Calculated properties

We ran RPBE on r²SCAN geometries on palladium hopping between interstitial positions in TiSi (Pnma) (axes b < c < a) (remark: not checked against measurements) and found that its migration barrier (along [010]) is 1.48 eV, its migration barrier (in all three dimensions) is 1.72 eV and its solution energy at the highest saddle (against bulk Pd) is 4.42 eV.
When diffusion of the pair of substitutional Si and a vacancy on Ru sites along the Σ3 (112)[1-10] symmetric tilt grain boundary in CsCl-type RuAl is calculated with RPBE (remark: not checked against measurements; the defect's lowest form includes an antisite, and might come apart; a path might leave an antisite behind), the migration barrier (along [1-10]) is 2.17 eV and the migration barrier (along [11-1]) is 2.63 eV.
We ran r2SCAN on Sb migration by the vacancy mechanism in NiAl (Pm-3m) (starting from Sb on Ni's site and a vacancy of Ni, whose lowest pair has Sb moved to Al's site) (remark: not checked against measurements; an upper bound; activation energies built on it missed their lab check) and found that its migration barrier (in all three dimensions) is 2.59 eV and its top of the highest hop in which the guest moves (above the lowest guest-vacancy pair) is 1.42 eV.
We ran RPBE on r²SCAN geometries on vacancy-mediated yttrium diffusion in RhSi (Pnma) (on Rh's site, paired with a vacancy of Rh, axes b < a < c) (remark: not checked against measurements; an upper bound; activation energies built on it missed their lab check) and found that its migration barrier (along [010]) is 2.19 eV and its upper bound on the migration barrier (in all three dimensions) is 2.67 eV.
We ran HSE06 on r²SCAN geometries on vacancy-mediated silicon diffusion in MoP (P6̄m2) (on P's site, paired with a vacancy of P) (remark: not checked against measurements; a hybrid on so coarse a k-mesh is unreliable in a metal; activation energies built on it missed their lab check) and found that its migration barrier (within the (001) plane) is 2.01 eV.
When diffusion of the pair of substitutional Cu and a vacancy on Rh sites in bulk CsCl-type RhAl is calculated with r2SCAN (remark: not checked against measurements), the migration barrier is 3.54 eV.
We ran PBEsol on r²SCAN geometries on vacancy-mediated nickel self-diffusion in Ni₂Si (Pnma) (self-diffusion, axes b < a < c) (remark: not checked against measurements; activation energies built on it missed their lab check) and found that its migration barrier (within the (100) plane) is 1.10 eV and its upper bound on the migration barrier (in all three dimensions) is 1.47 eV.
When vacancy-mediated cadmium diffusion in ZrN (Fm3̄m) (on N's site, paired with a vacancy of N) is calculated with RPBE on r²SCAN geometries (remark: not checked against measurements; activation energies built on it missed their lab check), the migration barrier (in all three dimensions) is 3.06 eV and the top of the highest hop in which the guest moves (above the lowest guest-vacancy pair) is 2.24 eV.
We ran optB86b-vdW on r²SCAN geometries on vacancy-mediated iron diffusion in V₂N (P3̄1m) (on V's site, paired with a vacancy of V) (remark: not checked against measurements; activation energies built on it missed their lab check) and found that its migration barrier (within the (001) plane) is 2.44 eV, its upper bound on the migration barrier (in all three dimensions) is 2.65 eV and its top of the highest hop in which the guest moves (above the lowest guest-vacancy pair) is 1.99 eV.
When vacancy-mediated germanium diffusion in Mo₂C (Pbcn) (on Mo's site, paired with a vacancy of Mo, axes a < c < b) is calculated with r2SCAN (remark: not checked against measurements; activation energies built on it missed their lab check), the migration barrier (along [001]) is 3.54 eV, the upper bound on the migration barrier (within the (010) plane) is 3.55 eV, the upper bound on the migration barrier (in all three dimensions) is 3.64 eV and the top of the highest hop in which the guest moves (above the lowest guest-vacancy pair) is 3.54 eV.
We ran RPBE on r²SCAN geometries on vacancy-mediated iridium diffusion in WSi₂ (I4/mmm) (on W's site, paired with a vacancy of W) (remark: not checked against measurements; an upper bound; activation energies built on it missed their lab check) and found that its migration barrier (within the (001) plane) is 6.22 eV, its upper bound on the migration barrier (in all three dimensions) is 8.28 eV and its top of the highest hop in which the guest moves (above the lowest guest-vacancy pair) is 3.87 eV.
We ran r2SCAN on vacancy-mediated silicon diffusion in Ru₂Al₃ (I4/mmm) (starting from Si on Ru's site and a vacancy of Ru, whose lowest pair has Si moved to Al's site) (remark: not checked against measurements; an upper bound; activation energies built on it missed their lab check) and found that its migration barrier (within the (001) plane) is 3.21 eV and its top of the highest hop in which the guest moves (above the lowest guest-vacancy pair) is 2.94 eV.
When In migration by the interstitial mechanism in cubic Y2O3 (Ia-3) (path: the lowest for long-range travel, charge +1) is calculated with HSE06 (remark: not checked against measurements), the migration barrier is 1.02 eV, the migration volume (positive if pressure raises the barrier) is 4.7 Å³, the slope of the migration barrier with tensile biaxial strain in the (001) plane (minimum over orientations) is -111 meV/%, the slope of the migration barrier with tensile biaxial strain in the (001) plane (maximum over orientations) is 27 meV/%, the slope of the migration barrier with tensile strain under uniaxial stress along [110] (minimum over orientations) is -44 meV/% and the slope of the migration barrier with tensile strain under uniaxial stress along [110] (maximum over orientations) is 32 meV/%.
We ran PBEsol on diffusion of the pair of substitutional S and a vacancy on Si sites along the Σ5 (210)[001] symmetric tilt grain boundary in fluorite NiSi2 (remark: not checked against measurements) and found that its migration barrier (along [001]) is 1.66 eV, its migration barrier (along [1-20]) is 1.66 eV, its migration barrier in the easiest direction minus the bulk's is 0.26 eV and its migration barrier in the easiest direction minus the bulk's, plus the segregation energy is -0.62 eV.
We ran PBEsol on r²SCAN geometries on Pd migration by the vacancy mechanism in TaSi2 (P6222) (on Si's site, paired with a vacancy of Si) (remark: not checked against measurements; activation energies built on it missed their lab check) and found that its migration barrier (along [001]) is 0.72 eV, its upper bound on the migration barrier (in all three dimensions) is 1.14 eV and its top of the highest hop in which the guest moves (above the lowest guest-vacancy pair) is 0.69 eV.
When Pt migration by the vacancy mechanism in TiSi2 (Cmcm) (on Ti's site, paired with a vacancy of Ti, axes a < c < b) is calculated with PBEsol on r²SCAN geometries (remark: not checked against measurements; activation energies built on it missed their lab check), the migration barrier (along [001]) is 4.00 eV, the upper bound on the migration barrier (in all three dimensions) is 6.26 eV and the top of the highest hop in which the guest moves (above the lowest guest-vacancy pair) is 3.88 eV.